According to scalar-relativistic r2SCAN, a single gas-phase pair of neutral Mo and Rh atoms (lowest-lying state found, rV(r)/(Z_1Z_2) in atomic units) (remark: not checked against measurements) has a ratio of the interatomic potential to the unscreened nuclear Coulomb repulsion at 0.3 Å of 0.123, a ratio of the interatomic potential to the unscreened nuclear Coulomb repulsion at 0.35 Å of 0.0981, a ratio of the interatomic potential to the unscreened nuclear Coulomb repulsion at 0.4 Å of 0.0781, a ratio of the interatomic potential to the unscreened nuclear Coulomb repulsion at 0.45 Å of 0.0619, a ratio of the interatomic potential to the unscreened nuclear Coulomb repulsion at 0.5 Å of 0.0500 and a ratio of the interatomic potential to the unscreened nuclear Coulomb repulsion at 0.6 Å of 0.0342.
At the scalar-relativistic r2SCAN level, an isolated pair of neutral O and Zn atoms (lowest electronic state found, the interaction energy over the bare nuclei's repulsion) (remark: not checked against measurements) shows a ratio of the interatomic potential to the unscreened nuclear Coulomb repulsion at 0.125 Å of 0.413, a ratio of the interatomic potential to the unscreened nuclear Coulomb repulsion at 0.15 Å of 0.356, a ratio of the interatomic potential to the unscreened nuclear Coulomb repulsion at 0.2 Å of 0.269, a ratio of the interatomic potential to the unscreened nuclear Coulomb repulsion at 0.25 Å of 0.210, a ratio of the interatomic potential to the unscreened nuclear Coulomb repulsion at 0.3 Å of 0.170 and a ratio of the interatomic potential to the unscreened nuclear Coulomb repulsion at 0.35 Å of 0.137.
At the scalar-relativistic r2SCAN level, a single gas-phase pair of neutral Nb and Hf atoms (lowest-lying state found, rV(r)/(Z_1Z_2) in atomic units) (remark: not checked against measurements; lacks spin-orbit coupling, which matters here) shows a ratio of the interatomic potential to the unscreened nuclear Coulomb repulsion at 1.1 Å of 0.00334, a ratio of the interatomic potential to the unscreened nuclear Coulomb repulsion at 1.2 Å of 0.00224, a ratio of the interatomic potential to the unscreened nuclear Coulomb repulsion at 1.3 Å of 0.00147, a ratio of the interatomic potential to the unscreened nuclear Coulomb repulsion at 1.4 Å of 0.000929, a ratio of the interatomic potential to the unscreened nuclear Coulomb repulsion at 1.5 Å of 0.000556 and a ratio of the interatomic potential to the unscreened nuclear Coulomb repulsion at 1.6 Å of 0.000305.
At the scalar-relativistic r2SCAN level, an isolated pair of neutral Na and Ga atoms (lowest electronic state found, the interaction energy over the bare nuclei's repulsion) (remark: not checked against measurements) shows a ratio of the interatomic potential to the unscreened nuclear Coulomb repulsion at 0.45 Å of 0.0849, a ratio of the interatomic potential to the unscreened nuclear Coulomb repulsion at 0.5 Å of 0.0695, a ratio of the interatomic potential to the unscreened nuclear Coulomb repulsion at 0.6 Å of 0.0483, a ratio of the interatomic potential to the unscreened nuclear Coulomb repulsion at 0.7 Å of 0.0346, a ratio of the interatomic potential to the unscreened nuclear Coulomb repulsion at 0.8 Å of 0.0239 and a ratio of the interatomic potential to the unscreened nuclear Coulomb repulsion at 0.9 Å of 0.0162.
At the scalar-relativistic r2SCAN level, an isolated pair of neutral Cl and Xe atoms (lowest electronic state found, the interaction energy over the bare nuclei's repulsion) (remark: not checked against measurements) shows a ratio of the interatomic potential to the unscreened nuclear Coulomb repulsion at 1.2 Å of 0.00767, a ratio of the interatomic potential to the unscreened nuclear Coulomb repulsion at 1.3 Å of 0.00567, a ratio of the interatomic potential to the unscreened nuclear Coulomb repulsion at 1.4 Å of 0.00416, a ratio of the interatomic potential to the unscreened nuclear Coulomb repulsion at 1.5 Å of 0.00306, a ratio of the interatomic potential to the unscreened nuclear Coulomb repulsion at 1.6 Å of 0.00226 and a ratio of the interatomic potential to the unscreened nuclear Coulomb repulsion at 1.8 Å of 0.00121.
At the scalar-relativistic r2SCAN level, a single gas-phase pair of neutral Ge and Hg atoms (lowest-lying state found, rV(r)/(Z_1Z_2) in atomic units) (remark: not checked against measurements) shows a ratio of the interatomic potential to the unscreened nuclear Coulomb repulsion at 2.4 Å of -4.09e-05.
At the scalar-relativistic r2SCAN level, a single gas-phase pair of neutral V and Ge atoms (lowest-lying state found, rV(r)/(Z_1Z_2) in atomic units) (remark: not checked against measurements; r2SCAN's free V atom has a configuration that isn't the lowest in CCSD(T)) shows a ratio of the interatomic potential to the unscreened nuclear Coulomb repulsion at 0.9 Å of 0.0134, a ratio of the interatomic potential to the unscreened nuclear Coulomb repulsion at 1 Å of 0.00945, a ratio of the interatomic potential to the unscreened nuclear Coulomb repulsion at 1.1 Å of 0.00653, a ratio of the interatomic potential to the unscreened nuclear Coulomb repulsion at 1.2 Å of 0.00447, a ratio of the interatomic potential to the unscreened nuclear Coulomb repulsion at 1.3 Å of 0.00304 and a ratio of the interatomic potential to the unscreened nuclear Coulomb repulsion at 1.4 Å of 0.00204.
At the scalar-relativistic r2SCAN level, a single gas-phase pair of neutral Co and Tl atoms (lowest-lying state found, rV(r)/(Z_1Z_2) in atomic units) (remark: not checked against measurements) shows a ratio of the interatomic potential to the unscreened nuclear Coulomb repulsion at 0.8 Å of 0.0119 and a ratio of the interatomic potential to the unscreened nuclear Coulomb repulsion at 0.9 Å of 0.00823.
At the scalar-relativistic r2SCAN level, an isolated pair of neutral N and K atoms (lowest electronic state found, the interaction energy over the bare nuclei's repulsion) (remark: not checked against measurements) shows a ratio of the interatomic potential to the unscreened nuclear Coulomb repulsion at 0.35 Å of 0.163, a ratio of the interatomic potential to the unscreened nuclear Coulomb repulsion at 0.4 Å of 0.135, a ratio of the interatomic potential to the unscreened nuclear Coulomb repulsion at 0.45 Å of 0.114, a ratio of the interatomic potential to the unscreened nuclear Coulomb repulsion at 0.5 Å of 0.0971, a ratio of the interatomic potential to the unscreened nuclear Coulomb repulsion at 0.6 Å of 0.0691 and a ratio of the interatomic potential to the unscreened nuclear Coulomb repulsion at 0.7 Å of 0.0462.
According to scalar-relativistic r2SCAN, a single gas-phase pair of neutral Ga and Pb atoms (lowest-lying state found, rV(r)/(Z_1Z_2) in atomic units) (remark: not checked against measurements; lacks spin-orbit coupling, which matters here) has a ratio of the interatomic potential to the unscreened nuclear Coulomb repulsion at 1.1 Å of 0.00402, a ratio of the interatomic potential to the unscreened nuclear Coulomb repulsion at 1.2 Å of 0.00276, a ratio of the interatomic potential to the unscreened nuclear Coulomb repulsion at 1.3 Å of 0.00191, a ratio of the interatomic potential to the unscreened nuclear Coulomb repulsion at 1.4 Å of 0.00131, a ratio of the interatomic potential to the unscreened nuclear Coulomb repulsion at 1.5 Å of 0.000896 and a ratio of the interatomic potential to the unscreened nuclear Coulomb repulsion at 1.6 Å of 0.000601.
According to scalar-relativistic r2SCAN, a single gas-phase pair of neutral P and Ta atoms (lowest-lying state found, rV(r)/(Z_1Z_2) in atomic units) (remark: not checked against measurements) has a ratio of the interatomic potential to the unscreened nuclear Coulomb repulsion at 0.6 Å of 0.0318, a ratio of the interatomic potential to the unscreened nuclear Coulomb repulsion at 0.7 Å of 0.0218 and a ratio of the interatomic potential to the unscreened nuclear Coulomb repulsion at 0.8 Å of 0.0154.
According to scalar-relativistic r2SCAN, a single gas-phase pair of neutral Cd and Os atoms (lowest-lying state found, rV(r)/(Z_1Z_2) in atomic units) (remark: not checked against measurements) has a ratio of the interatomic potential to the unscreened nuclear Coulomb repulsion at 0.9 Å of 0.00752 and a ratio of the interatomic potential to the unscreened nuclear Coulomb repulsion at 1 Å of 0.00520.
At the scalar-relativistic r2SCAN level, an isolated pair of neutral Na and I atoms (lowest electronic state found, the interaction energy over the bare nuclei's repulsion) (remark: not checked against measurements) shows a ratio of the interatomic potential to the unscreened nuclear Coulomb repulsion at 1.1 Å of 0.00854, a ratio of the interatomic potential to the unscreened nuclear Coulomb repulsion at 1.2 Å of 0.00623, a ratio of the interatomic potential to the unscreened nuclear Coulomb repulsion at 1.3 Å of 0.00463, a ratio of the interatomic potential to the unscreened nuclear Coulomb repulsion at 1.4 Å of 0.00345, a ratio of the interatomic potential to the unscreened nuclear Coulomb repulsion at 1.5 Å of 0.00254 and a ratio of the interatomic potential to the unscreened nuclear Coulomb repulsion at 1.6 Å of 0.00181.
At the scalar-relativistic r2SCAN level, a single gas-phase pair of neutral Be and Bi atoms (lowest-lying state found, rV(r)/(Z_1Z_2) in atomic units) (remark: not checked against measurements) shows a ratio of the interatomic potential to the unscreened nuclear Coulomb repulsion at 0.45 Å of 0.0734, a ratio of the interatomic potential to the unscreened nuclear Coulomb repulsion at 0.5 Å of 0.0611, a ratio of the interatomic potential to the unscreened nuclear Coulomb repulsion at 0.6 Å of 0.0433 and a ratio of the interatomic potential to the unscreened nuclear Coulomb repulsion at 0.7 Å of 0.0305.
At the scalar-relativistic r2SCAN level, a single gas-phase pair of neutral Ta and Re atoms (lowest-lying state found, rV(r)/(Z_1Z_2) in atomic units) (remark: not checked against measurements; lacks spin-orbit coupling, which matters here) shows a ratio of the interatomic potential to the unscreened nuclear Coulomb repulsion at 1.8 Å of -5.72e-05 and a ratio of the interatomic potential to the unscreened nuclear Coulomb repulsion at 2 Å of -0.000107.
According to scalar-relativistic r2SCAN, a single gas-phase pair of neutral H and In atoms (lowest-lying state found, rV(r)/(Z_1Z_2) in atomic units) (remark: not checked against measurements) has a ratio of the interatomic potential to the unscreened nuclear Coulomb repulsion at 1.2 Å of 0.00298, a ratio of the interatomic potential to the unscreened nuclear Coulomb repulsion at 1.3 Å of -5.62e-05 and a ratio of the interatomic potential to the unscreened nuclear Coulomb repulsion at 1.4 Å of -0.00236.
At the scalar-relativistic r2SCAN level, an isolated pair of neutral Ti and Rb atoms (lowest electronic state found, the interaction energy over the bare nuclei's repulsion) (remark: not checked against measurements; r2SCAN's free Ti atom has a configuration that isn't the lowest in CCSD(T)) shows a ratio of the interatomic potential to the unscreened nuclear Coulomb repulsion at 2.8 Å of -6.65e-05.
At the scalar-relativistic r2SCAN level, an isolated pair of neutral K and Cd atoms (lowest electronic state found, the interaction energy over the bare nuclei's repulsion) (remark: not checked against measurements) shows a ratio of the interatomic potential to the unscreened nuclear Coulomb repulsion at 0.25 Å of 0.181, a ratio of the interatomic potential to the unscreened nuclear Coulomb repulsion at 0.3 Å of 0.145, a ratio of the interatomic potential to the unscreened nuclear Coulomb repulsion at 0.35 Å of 0.115, a ratio of the interatomic potential to the unscreened nuclear Coulomb repulsion at 0.4 Å of 0.0917, a ratio of the interatomic potential to the unscreened nuclear Coulomb repulsion at 0.45 Å of 0.0747 and a ratio of the interatomic potential to the unscreened nuclear Coulomb repulsion at 0.5 Å of 0.0618.
According to scalar-relativistic r2SCAN, a single gas-phase pair of neutral K and Sc atoms (lowest-lying state found, rV(r)/(Z_1Z_2) in atomic units) (remark: not checked against measurements) has a ratio of the interatomic potential to the unscreened nuclear Coulomb repulsion at 1.1 Å of 0.0119, a ratio of the interatomic potential to the unscreened nuclear Coulomb repulsion at 1.2 Å of 0.00901, a ratio of the interatomic potential to the unscreened nuclear Coulomb repulsion at 1.3 Å of 0.00687, a ratio of the interatomic potential to the unscreened nuclear Coulomb repulsion at 1.4 Å of 0.00519, a ratio of the interatomic potential to the unscreened nuclear Coulomb repulsion at 1.5 Å of 0.00390 and a ratio of the interatomic potential to the unscreened nuclear Coulomb repulsion at 1.6 Å of 0.00291.
According to scalar-relativistic r2SCAN, a single gas-phase pair of neutral Al and Sb atoms (lowest-lying state found, rV(r)/(Z_1Z_2) in atomic units) (remark: not checked against measurements) has a ratio of the interatomic potential to the unscreened nuclear Coulomb repulsion at 2 Å of 3.71e-05, a ratio of the interatomic potential to the unscreened nuclear Coulomb repulsion at 2.2 Å of -0.000302 and a ratio of the interatomic potential to the unscreened nuclear Coulomb repulsion at 2.4 Å of -0.000470.
According to scalar-relativistic r2SCAN, a single gas-phase pair of neutral Li and Hg atoms (lowest-lying state found, rV(r)/(Z_1Z_2) in atomic units) (remark: not checked against measurements) has a ratio of the interatomic potential to the unscreened nuclear Coulomb repulsion at 0.125 Å of 0.357, a ratio of the interatomic potential to the unscreened nuclear Coulomb repulsion at 0.15 Å of 0.304, a ratio of the interatomic potential to the unscreened nuclear Coulomb repulsion at 0.2 Å of 0.225, a ratio of the interatomic potential to the unscreened nuclear Coulomb repulsion at 0.25 Å of 0.173, a ratio of the interatomic potential to the unscreened nuclear Coulomb repulsion at 0.3 Å of 0.137 and a ratio of the interatomic potential to the unscreened nuclear Coulomb repulsion at 0.35 Å of 0.110.
At the scalar-relativistic r2SCAN level, a single gas-phase pair of neutral Mg and Ag atoms (lowest-lying state found, rV(r)/(Z_1Z_2) in atomic units) (remark: not checked against measurements) shows a ratio of the interatomic potential to the unscreened nuclear Coulomb repulsion at 1.8 Å of 0.000499, a ratio of the interatomic potential to the unscreened nuclear Coulomb repulsion at 2 Å of 6.46e-05, a ratio of the interatomic potential to the unscreened nuclear Coulomb repulsion at 2.2 Å of -0.000170 and a ratio of the interatomic potential to the unscreened nuclear Coulomb repulsion at 2.4 Å of -0.000285.
According to scalar-relativistic r2SCAN, a single gas-phase pair of neutral He and Te atoms (lowest-lying state found, rV(r)/(Z_1Z_2) in atomic units) (remark: not checked against measurements) has a ratio of the interatomic potential to the unscreened nuclear Coulomb repulsion at 2.4 Å of 0.000556, a ratio of the interatomic potential to the unscreened nuclear Coulomb repulsion at 2.6 Å of 0.000321, a ratio of the interatomic potential to the unscreened nuclear Coulomb repulsion at 2.8 Å of 0.000183 and a ratio of the interatomic potential to the unscreened nuclear Coulomb repulsion at 3 Å of 0.000102.
At the scalar-relativistic r2SCAN level, an isolated pair of neutral Mo and Cs atoms (lowest electronic state found, the interaction energy over the bare nuclei's repulsion) (remark: not checked against measurements) shows a ratio of the interatomic potential to the unscreened nuclear Coulomb repulsion at 2.4 Å of 8.4e-05, a ratio of the interatomic potential to the unscreened nuclear Coulomb repulsion at 2.6 Å of 3.69e-05, a ratio of the interatomic potential to the unscreened nuclear Coulomb repulsion at 2.8 Å of 4.53e-06 and a ratio of the interatomic potential to the unscreened nuclear Coulomb repulsion at 3 Å of -1.96e-05.
According to scalar-relativistic r2SCAN, a single gas-phase pair of neutral V and Se atoms (lowest-lying state found, rV(r)/(Z_1Z_2) in atomic units) (remark: not checked against measurements; r2SCAN's free V atom has a configuration that isn't the lowest in CCSD(T)) has a ratio of the interatomic potential to the unscreened nuclear Coulomb repulsion at 0.9 Å of 0.0140, a ratio of the interatomic potential to the unscreened nuclear Coulomb repulsion at 1 Å of 0.00984, a ratio of the interatomic potential to the unscreened nuclear Coulomb repulsion at 1.1 Å of 0.00682, a ratio of the interatomic potential to the unscreened nuclear Coulomb repulsion at 1.2 Å of 0.00470, a ratio of the interatomic potential to the unscreened nuclear Coulomb repulsion at 1.3 Å of 0.00321 and a ratio of the interatomic potential to the unscreened nuclear Coulomb repulsion at 1.4 Å of 0.00205.
According to scalar-relativistic r2SCAN, a single gas-phase pair of neutral Li and Pd atoms (lowest-lying state found, rV(r)/(Z_1Z_2) in atomic units) (remark: not checked against measurements) has a ratio of the interatomic potential to the unscreened nuclear Coulomb repulsion at 1.4 Å of 0.00166, a ratio of the interatomic potential to the unscreened nuclear Coulomb repulsion at 1.5 Å of 0.000697, a ratio of the interatomic potential to the unscreened nuclear Coulomb repulsion at 1.6 Å of -3.93e-05 and a ratio of the interatomic potential to the unscreened nuclear Coulomb repulsion at 1.8 Å of -0.00106.
At the scalar-relativistic r2SCAN level, a single gas-phase pair of neutral Li and Ni atoms (lowest-lying state found, rV(r)/(Z_1Z_2) in atomic units) (remark: not checked against measurements) shows a ratio of the interatomic potential to the unscreened nuclear Coulomb repulsion at 1.3 Å of 0.00302, a ratio of the interatomic potential to the unscreened nuclear Coulomb repulsion at 1.4 Å of 0.00184, a ratio of the interatomic potential to the unscreened nuclear Coulomb repulsion at 1.5 Å of 0.000634, a ratio of the interatomic potential to the unscreened nuclear Coulomb repulsion at 1.6 Å of -0.000348 and a ratio of the interatomic potential to the unscreened nuclear Coulomb repulsion at 1.8 Å of -0.00180.
According to scalar-relativistic r2SCAN, a single gas-phase pair of neutral Ag and Ir atoms (lowest-lying state found, rV(r)/(Z_1Z_2) in atomic units) (remark: not checked against measurements) has a ratio of the interatomic potential to the unscreened nuclear Coulomb repulsion at 0.9 Å of 0.00748 and a ratio of the interatomic potential to the unscreened nuclear Coulomb repulsion at 1 Å of 0.00511.
According to scalar-relativistic r2SCAN, a single gas-phase pair of neutral H and Mg atoms (lowest-lying state found, rV(r)/(Z_1Z_2) in atomic units) (remark: not checked against measurements) has a ratio of the interatomic potential to the unscreened nuclear Coulomb repulsion at 0.6 Å of 0.101, a ratio of the interatomic potential to the unscreened nuclear Coulomb repulsion at 0.7 Å of 0.0791, a ratio of the interatomic potential to the unscreened nuclear Coulomb repulsion at 0.8 Å of 0.0595, a ratio of the interatomic potential to the unscreened nuclear Coulomb repulsion at 0.9 Å of 0.0422, a ratio of the interatomic potential to the unscreened nuclear Coulomb repulsion at 1 Å of 0.0275 and a ratio of the interatomic potential to the unscreened nuclear Coulomb repulsion at 1.1 Å of 0.0153.
At the scalar-relativistic r2SCAN level, a single gas-phase pair of neutral Se and Hg atoms (lowest-lying state found, rV(r)/(Z_1Z_2) in atomic units) (remark: not checked against measurements) shows a ratio of the interatomic potential to the unscreened nuclear Coulomb repulsion at 0.8 Å of 0.0122, a ratio of the interatomic potential to the unscreened nuclear Coulomb repulsion at 0.9 Å of 0.00841, a ratio of the interatomic potential to the unscreened nuclear Coulomb repulsion at 1 Å of 0.00577, a ratio of the interatomic potential to the unscreened nuclear Coulomb repulsion at 1.1 Å of 0.00396, a ratio of the interatomic potential to the unscreened nuclear Coulomb repulsion at 1.2 Å of 0.00273 and a ratio of the interatomic potential to the unscreened nuclear Coulomb repulsion at 1.3 Å of 0.00188.
According to scalar-relativistic r2SCAN, a single gas-phase pair of neutral He and Li atoms (lowest-lying state found, rV(r)/(Z_1Z_2) in atomic units) (remark: not checked against measurements) has a ratio of the interatomic potential to the unscreened nuclear Coulomb repulsion at 0.25 Å of 0.398, a ratio of the interatomic potential to the unscreened nuclear Coulomb repulsion at 0.3 Å of 0.352, a ratio of the interatomic potential to the unscreened nuclear Coulomb repulsion at 0.35 Å of 0.313, a ratio of the interatomic potential to the unscreened nuclear Coulomb repulsion at 0.4 Å of 0.277, a ratio of the interatomic potential to the unscreened nuclear Coulomb repulsion at 0.45 Å of 0.243 and a ratio of the interatomic potential to the unscreened nuclear Coulomb repulsion at 0.5 Å of 0.212.
At the scalar-relativistic r2SCAN level, a single gas-phase pair of neutral Al and Os atoms (lowest-lying state found, rV(r)/(Z_1Z_2) in atomic units) (remark: not checked against measurements; lacks spin-orbit coupling, which matters here) shows a ratio of the interatomic potential to the unscreened nuclear Coulomb repulsion at 0.9 Å of 0.0112, a ratio of the interatomic potential to the unscreened nuclear Coulomb repulsion at 1 Å of 0.00781, a ratio of the interatomic potential to the unscreened nuclear Coulomb repulsion at 1.1 Å of 0.00540, a ratio of the interatomic potential to the unscreened nuclear Coulomb repulsion at 1.2 Å of 0.00374, a ratio of the interatomic potential to the unscreened nuclear Coulomb repulsion at 1.3 Å of 0.00260 and a ratio of the interatomic potential to the unscreened nuclear Coulomb repulsion at 1.4 Å of 0.00174.